Simulation summary

Calculations on MnPd₂ [No. 12] with PBEsol (remark: not the ground state) yield a bulk modulus of 167 GPa. With r2SCAN+rVV10+SOC, we obtain for ordered In₀.₂₅Ga₀.₇₅P₀.₇₅Sb₀.₂₅ [No. 156] (pressurized to 1 GPa) an average volume per atom of 23.1 Å³/atom. With r2SCAN, we obtain for Zr₂N₂Te [No. 194] (-2% biaxial strain parallel to (0001)) a lowest optical-branch frequency at the BZ center (negative for an imaginary mode) of 68.13 cm-1. With PET-OMAD-S (machine-learned potential), we obtain for Sr₄MgSe₅ [No. 166] an average volume per atom of 27.7 Å³/atom.